Calculations on Al2ZnPd5 (No. 55) with r2SCAN meta-GGA yield an imaginary dielectric function ε2 (interband only) at 0.5 eV of 34, an imaginary dielectric function ε2 (interband only) at 0.75 eV of 47, an imaginary dielectric function ε2 (interband only) at 1 eV of 54, an imaginary dielectric function ε2 (interband only) at 1.25 eV of 44, an imaginary dielectric function ε2 (interband only) at 1.5 eV of 35 and an imaginary dielectric function ε2 (interband only) at 2 eV of 21.
Calculations on InMg (No. 12) with r2SCAN meta-GGA yield an imaginary dielectric function ε2 (interband only) at 3 eV of 5.6 and an imaginary dielectric function ε2 (interband only) at 5 eV of 0.97.
Calculations on Al2Mn2YC (No. 123) with r2SCAN meta-GGA yield an imaginary dielectric function ε2 (interband only) at 0.5 eV of 66, an imaginary dielectric function ε2 (interband only) at 0.75 eV of 28, an imaginary dielectric function ε2 (interband only) at 1 eV of 34, an imaginary dielectric function ε2 (interband only) at 1.25 eV of 25, an imaginary dielectric function ε2 (interband only) at 1.5 eV of 21 and an imaginary dielectric function ε2 (interband only) at 2 eV of 18.
Calculations on ThY2Cs3S6 (No. 12) with r²SCAN+rVV10 yield an imaginary dielectric function ε2 (interband only) at 3 eV of 0.14 and an imaginary dielectric function ε2 (interband only) at 5 eV of 3.9.
Calculations on AlPd7Ge2 (No. 139) with r2SCAN meta-GGA yield an imaginary dielectric function ε2 (interband only) at 0.5 eV of 104, an imaginary dielectric function ε2 (interband only) at 0.75 eV of 37, an imaginary dielectric function ε2 (interband only) at 1 eV of 29, an imaginary dielectric function ε2 (interband only) at 1.25 eV of 31, an imaginary dielectric function ε2 (interband only) at 1.5 eV of 32 and an imaginary dielectric function ε2 (interband only) at 2 eV of 19.
With r2SCAN meta-GGA, we obtain for nickel disilicide (No. 64) an imaginary dielectric function ε2 (interband only) at 3 eV of 22 and an imaginary dielectric function ε2 (interband only) at 5 eV of 16.
With r2SCAN meta-GGA, we obtain for SnNi5Sc6 (No. 65) an imaginary dielectric function ε2 (interband only) at 0.5 eV of 68, an imaginary dielectric function ε2 (interband only) at 0.75 eV of 27, an imaginary dielectric function ε2 (interband only) at 1 eV of 13, an imaginary dielectric function ε2 (interband only) at 1.25 eV of 7.9, an imaginary dielectric function ε2 (interband only) at 1.5 eV of 5.8 and an imaginary dielectric function ε2 (interband only) at 2 eV of 9.3.
With r2SCAN meta-GGA, we obtain for Ti4Mn3Co (Pmmm) an imaginary dielectric function ε2 (interband only) at 3 eV of 19 and an imaginary dielectric function ε2 (interband only) at 5 eV of 10.